Calculated properties

[r2SCAN] low-density non-crystalline InGaZnO₄ (mass density 4.75 g/cm³), 13 non-hydroxyl O atoms (those within 4 Å of the defect) at interstitial H (charge +1; as a hydroxyl; nearest metals Zn at 2.5 Å, In at 2.6 Å, Zn at 2.6 Å, In at 2.8 Å and In at 3.0 Å) (remark: not checked against measurements; a learned potential made the glass; without the cell's charged background, about 0.2 eV higher per unit of positive charge): mean initial-state O 1s binding-energy shift (relative to the same atoms without the defect) = 0.18 eV